Calculated properties

r²SCAN + spin-orbit coupling predicts that holes in ZnSiP [#12] (remark: The undoped crystal's own electrons and holes change the coefficient by 10 μV/K or more up to 10¹⁹ per cm³ at 300 K, up to 10²⁰ at 600 K and up to 10²⁰ at 900 K, and the second set's often at heavier doping and lower temperature too. Those values, of which some even have their sign reversed, hang on the overlap, and on giving electrons and holes the same relaxation time. r2SCAN can close a real gap. HSE06 gives these bands a gap of 0.37 eV) has a highest power factor over relaxation time (300 K) of 4.2 ×10¹⁰ W/(m K² s), a highest power factor over relaxation time (600 K) of 14 ×10¹⁰ W/(m K² s) and a highest power factor over relaxation time (900 K) of 28 ×10¹⁰ W/(m K² s).
r²SCAN+U predicts that V4MgO10 [#38] has a mean phonon frequency (Mg) of 303 cm-1, a mean phonon frequency (V) of 368 cm-1 and a mean phonon frequency (O) of 446 cm-1.
r²SCAN gives Ag3LiO2 [#72] a mean phonon frequency (Li) of 364 cm-1, a mean phonon frequency (Ag) of 110 cm-1 and a mean phonon frequency (O) of 376 cm-1.
r²SCAN predicts that MoLaO4Br [#7] has a highest polar longitudinal frequency of 988 cm-1.
In experiments on Co2B (I4/mcm), the thermal conductivity is 14 W/(m K). r²SCAN predicts that dicobalt boride (Co2B) [#140] (absolute temperature 300 K) (remark: metallic, and in good metals electrons carry most of the heat; the lattice part leaves out scattering by electrons, so may be too high) has an electronic thermal conductivity by Wiedemann Franz at 300 K (PBEsol) of 49 W/(m K), a lattice thermal conductivity of 16 W/(m K), an isotopically pure lattice thermal conductivity of 16 W/(m K), a lattice thermal conductivity in 100 nm grains of 10 W/(m K), a lattice thermal diffusivity of 4.1 mm²/s, an isochoric heat capacity of 3.93 MJ/(m³ K) and a heat capacity weighted anharmonic linewidth percent of frequency of 2.3.
r²SCAN predicts that 6H-AlCaSi has a rms displacement along one axis at 0 K (Ca) of 0.054 Å, a rms displacement along one axis at 0 K (Al) of 0.063 Å and a rms displacement along one axis at 0 K (Si) of 0.056 Å.
r²SCAN gives Bi2Ca2O2Se3 [#12] a mean longitudinal polar phonon of 26 meV.
r²SCAN + spin-orbit coupling gives holes in CdCu2GeTeS3 [#8] (remark: The undoped crystal's own electrons and holes change the coefficient by 10 μV/K or more up to 10¹⁸ per cm³ at 600 K and up to 10¹⁹ at 900 K, and the second set's often at heavier doping and lower temperature too. Those values, of which some even have their sign reversed, hang on the gap, and on giving electrons and holes the same relaxation time. r2SCAN usually makes a gap too narrow. HSE06 gives these bands a gap of 1.17 eV) a Seebeck coefficient at 300 K (doping 1e+18 per cm³) of 533 μV/K, a Seebeck coefficient at 300 K (doping 1e+19 per cm³) of 342 μV/K, a Seebeck coefficient at 300 K (doping 1e+20 per cm³) of 185 μV/K and a Seebeck coefficient at 300 K (doping 1e+21 per cm³) of 75 μV/K.